crystal  space group  system  theory  work function Φ [eV]  measured
Zr-Al compound Zr5Al4  P63/mcm, No. 193  (11-22) face  DFT-r2SCAN  4.02  -
LaIrGaSnSi  P4/nmm, No. 129  (101) face  DFT-r2SCAN  3.28  -
dysprosium nickel silicide Dy2NiSi2  Immm, No. 71  (013) face  DFT-r2SCAN  3.81  -
Ca-Th-Ir compound CaThIr  Pnma, No. 62  (101) face  r²SCAN+rVV10  2.96  -
BaNi2GeSi  Amm2, No. 38  (100) face, NSP calculation  r²SCAN+rVV10  1.64  -
FeB-type YPt  -  (100) face  r²SCAN+rVV10  2.59  -
SrGe2  P-3m1  (11-20) surface  DFT-PBE  3.56  -
hexagonal niobium diboride  -  (10-11) face  DFT-r2SCAN  4.36  NbB2 (P6/mmm): work function = 4.07 eV (298 K)
strontium thorium carbide Sr2ThC6  P21/c, No. 14  (100) face  r²SCAN+rVV10  3.54  -
palladium telluride Pd3Te2  Cmcm, No. 63  (100) face  DFT-r2SCAN  4.71  -
scandium hafnium nitride Sc2Hf9N12  R-3m, No. 166  (0001) face  DFT-r2SCAN  6.73  -
CaThSi2  Pmmn  (001) surface  r²SCAN+rVV10  2.12  -